Calculated properties

Formula	System	Functional	Remark	log10 θ_mol,eq (fractional, non-reactive) at 250 °C
bare cubic TaN(100), distorted	HfCl4 adsorbed on a full inhibitor layer of ethanol (bound by EtOH → C2H5O* + ½ H2; 7.8 per nm²), 1.54 nm² cell, gas at 10 Pa	transition-state theory on rev-vdW-DF2//r2SCAN+rVV10	not checked against measurements; its electronic state is in doubt; the ideal slab's distortion is peculiar to this cell; with estimated vibrations	-10.4
pristine TiN(100)	trihydrido(trimethylamine)aluminium adsorbed, 1.16 nm² surface unit cell, gas-phase pressure of 10 Pa	transition-state theory on r2SCAN+rVV10	not checked against measurements; its electronic state is in doubt	0.0